Simulation summary

When a Ta interstitial in cubic ZnSe is calculated with r²SCAN with HSE06 band edges (remark: a lower state may be missing; such peaks were too low in GaN), the emission peak if radiative (hole capture at charge +1) is 1.50 eV.
When As at the Al position in ordered Sc0.125Al0.875N [Cm, monoclinic] (chemically ordered alloy, 2a site, 4 N neighbors, mean bond length 1.91 Å) is calculated with r²SCAN with HSE06 band edges (remark: such peaks were too low in GaN), the emission peak if radiative (hole capture at charge 0) is 2.00 eV.
We ran r²SCAN with HSE06 band edges on an As interstitial in ordered In0.125Al0.875N [Cm, monoclinic] (ordered phase of the alloy) (remark: a lower state may be missing; such peaks were too low in GaN) and found that its emission peak if radiative (hole capture at charge 0) is 1.66 eV.
We ran r²SCAN with HSE06 band edges + a polaron self-interaction correction on Y on Si's site in Si2ON2 [Cmc21] (remark: such peaks were too low in GaN; this method missed its lab check on levels) and found that its emission peak if radiative (electron capture at charge 0) is 3.72 eV.
We ran r²SCAN with HSE06 band edges on Bi at the Zr position in zircon-type ZrSiO4 (remark: such peaks were too low in GaN; this method missed its lab check on levels) and found that its emission peak if radiative (electron capture at charge 0) is 3.48 eV.
We ran r²SCAN with HSE06 band edges on a P interstitial in tetragonal perovskite TiPbO3 (remark: a lower state may be missing; an unsure finite-size correction; a charge may not be stable; such peaks were too low in GaN) and found that its emission peak if radiative (electron capture at charge +4) is 0.82 eV.
When Ga on C's site in C [Fd-3m] is calculated with r²SCAN with HSE06 band edges (remark: such peaks were too low in GaN; this method missed its lab check on levels), the emission peak if radiative (electron capture at charge 0) is 3.82 eV.
We ran r²SCAN+rVV10 with HSE06 band edges on H on Se's site in cristobalite-like GeSe2 [I-42d] (remark: such peaks were too low in GaN; this method missed its lab check on levels) and found that its emission peak if radiative (electron capture at charge 0) is 0.87 eV.
When Li at the Si position in β-Si3N4 is calculated with r²SCAN with HSE06 band edges (remark: an unsure finite-size correction; such peaks were too low in GaN), the emission peak if radiative (electron capture at charge -2) is 2.46 eV.
When Na at the Ga position in ordered Ga0.125Al0.875N [Cm, monoclinic] (ordered phase of the alloy) is calculated with r²SCAN with HSE06 band edges + a polaron self-interaction correction (remark: such peaks were too low in GaN), the emission peak if radiative (electron capture at charge -1) is 2.34 eV.
When a Ni interstitial in tetragonal HfO2 is calculated with r²SCAN with HSE06 band edges (remark: a lower state may be missing; such peaks were too low in GaN), the emission peak if radiative (hole capture at charge +1) is 2.15 eV.
We ran r²SCAN+rVV10 with HSE06 band edges on Y on As's site in monoclinic As2Se3 [P21/c] (on the 4e site with 3 Se neighbours at a mean 2.42 Å) (remark: such peaks were too low in GaN) and found that its emission peak if radiative (electron capture at charge +2) is 0.69 eV.
We ran r²SCAN with HSE06 band edges on Ti at the C position in 4H-SiC (2b site, CN = 4 (Si), d_avg = 1.88 Å) (remark: such peaks were too low in GaN; this method missed its lab check on levels) and found that its emission peak if radiative (hole capture at charge +1) is 1.34 eV.
When W at the Zr position in ordered Hf0.5Zr0.5O2 [P-1, triclinic] (ordered phase of the alloy) is calculated with r²SCAN with HSE06 band edges (remark: such peaks were too low in GaN), the emission peak if radiative (hole capture at charge +1) is 1.99 eV.
We ran r²SCAN+rVV10 with HSE06 band edges on Hf at the Mo position in 3R-MoS2 (remark: such peaks were too low in GaN) and found that its emission peak if radiative (hole capture at charge -2) is 0.71 eV.
When Ni on Ge's site in GeSi3 [P-4m2] (an ordered alloy) is calculated with r²SCAN with HSE06 band edges (remark: such peaks were too low in GaN; this method missed its lab check on levels), the emission peak if radiative (hole capture at charge -1) is 0.55 eV.
When Sn at the B position in h-BN is calculated with r²SCAN+rVV10 with HSE06 band edges (remark: such peaks were too low in GaN; this method missed its lab check on levels), the emission peak if radiative (electron capture at charge 0) is 1.93 eV.
When a Mo interstitial in α-Ga2O3 [R-3c, rhombohedral] is calculated with r²SCAN with HSE06 band edges (remark: a lower state may be missing; an unsure finite-size correction; the guest may have taken a host atom's site; such peaks were too low in GaN), the emission peak if radiative (electron capture at charge +5) is 1.70 eV.
When Bi at the Zr position in t-ZrO2 is calculated with r²SCAN with HSE06 band edges (remark: such peaks were too low in GaN; this method missed its lab check on levels), the emission peak if radiative (electron capture at charge +1) is 2.44 eV.
When Ru on Ti's site in tetragonal BaTiO3 [P4mm] is calculated with r²SCAN with HSE06 band edges (remark: the perfect host is probably unstable at 0 K; a charge may not be stable; such peaks were too low in GaN), the emission peak if radiative (hole capture at charge 0) is 1.28 eV.
We ran r²SCAN with HSE06 band edges on a Mg interstitial in B-Nb2O5 (remark: a lower state may be missing; such peaks were too low in GaN) and found that its emission peak if radiative (hole capture at charge +1) is 3.12 eV.
When a Ru interstitial in anosovite-type Ta3N5 is calculated with r²SCAN with HSE06 band edges (remark: a lower state may be missing; such peaks were too low in GaN), the emission peak if radiative (hole capture at charge +1) is 0.52 eV.
We ran r²SCAN with HSE06 band edges + a polaron self-interaction correction on Gd on Al's site in α-Al2O3 [R-3c] (remark: such peaks were too low in GaN) and found that its emission peak if radiative (electron capture at charge +1) is 5.24 eV.
We ran r²SCAN with HSE06 band edges on a Cr interstitial in rutile TiO2 [P42/mnm, tetragonal] (remark: a lower state may be missing; such peaks were too low in GaN) and found that its emission peak if radiative (electron capture at charge +4) is 1.41 eV.
When Cu at the Cd position in wurtzite CdS is calculated with r²SCAN+rVV10 with HSE06 band edges + a polaron self-interaction correction (remark: such peaks were too low in GaN; this method missed its lab check on levels), the emission peak if radiative (electron capture at charge 0) is 0.61 eV.
We ran r²SCAN+rVV10 with HSE06 band edges on Sn at the Te position in sphalerite ZnTe (remark: such peaks were too low in GaN) and found that its emission peak if radiative (electron capture at charge 0) is 1.12 eV.
We ran r²SCAN with HSE06 band edges on Mo on Al's site in CuAu-ordered GaAlAs2 [P-4m2] (an ordered alloy) (remark: such peaks were too low in GaN) and found that its emission peak if radiative (hole capture at charge 0) is 0.96 eV.
When a Pt interstitial in B-Ta2O5 is calculated with r²SCAN with HSE06 band edges (remark: a lower state may be missing; such peaks were too low in GaN), the emission peak if radiative (hole capture at charge +2) is 1.13 eV.
We ran r²SCAN with HSE06 band edges on C at the N position in 2H-AlN (remark: such peaks were too low in GaN; this method missed its lab check on levels) and found that its emission peak if radiative (electron capture at charge 0) is 3.08 eV.
We ran r²SCAN with HSE06 band edges on Sb at the Y position in rhombohedral YOF (remark: such peaks were too low in GaN) and found that its emission peak if radiative (electron capture at charge +2) is 1.98 eV.
We ran r²SCAN with HSE06 band edges on B at the O position in cubic In2O3 (remark: an unsure finite-size correction; a charge may not be stable; such peaks were too low in GaN) and found that its emission peak if radiative (hole capture at charge +4) is 1.19 eV.
We ran r²SCAN with HSE06 band edges on Ag at the Si position in low quartz (SiO2) (remark: an unsure finite-size correction; such peaks were too low in GaN) and found that its emission peak if radiative (hole capture at charge -2) is 3.82 eV.